DFT results

Q: What does DFT-PBE give for Al$_3$GaS$_6$ (space group R3, No. 146) (+1.6% biaxial strain parallel to (0001)) (remark: without LO-TO splitting)?
A: The maximum zone-center phonon frequency (no LO-TO splitting) is 369 cm^-1.

Q: What does rev-vdW-DF2 give for α-GeS (+3% biaxial strain parallel to (100))?
A: The maximum first-shell bond length around germanium is 2.494 Å and the perpendicular strain ε$_⊥$ along the (100) normal is -1.407 %.